DFT results

r2SCAN+U predicts that V₄OF₁₁ [P1] has a local magnetic moment on O of -0.19 Bohr magnetons.

r2SCAN+rVV10 predicts that C₁₆H₁₃ClO₂S [P1̄] has an atomic volume of 9.8 Å^3/atom.

DFT-r2SCAN predicts that NiCuZnAl [P4mm] has an average Bader charge of Ni of -1.21 e, an average Bader charge of Cu of -0.74 e, an average Bader charge of Zn of 0.17 e and an average Bader charge of Al of 1.78 e.

DFT-r2SCAN gives La₃IrAu [Pnma] an average Bader charge of La of 1.26 e, an average Bader charge of Ir of -2.04 e and an average Bader charge of Au of -1.75 e.

r2SCAN+U shifted to the HSE06 gap gives RbInUCl6 [P-31c] a photon energy at which the direct absorption coefficient reaches 1 μm⁻¹ of 3.01 eV, a calculated offset of the absorption onset above the band gap of 0.06 eV, a photon energy at which the direct absorption coefficient reaches 10 μm⁻¹ of 5.35 eV, a direct contribution to the absorption coefficient at 589 nm of 0.00 per μm and a theoretical maximum power conversion efficiency of a 0.5 μm thick solar cell from direct absorption of 2.6 %.

r2SCAN+rVV10 gives TlCuIrBr₆ [C2] an atomic volume of 29.5 Å^3/atom.

r2SCAN+rVV10 gives C4H12CuN10O2 [P21/c] a depth of the opposite-spin VBM below the overall VBM of 0.27 eV and an opposite-spin conduction band edge above the CBM of 2.01 eV.

r2SCAN+U gives SrEuNiO₂Br₂ [I4mm] a per-atom electron population of the occupied Eu(5d) states of 1.0, an occupied Eu 5d band centre relative to the VBM of -5.16 eV, a per-atom electron population of the occupied Eu(4f) states of 6.9, an occupied Eu 4f band centre relative to the VBM of -0.11 eV, a per-atom electron population of the occupied Ni(3d) states of 8.3 and an occupied Ni 3d band centre relative to the VBM of -5.08 eV.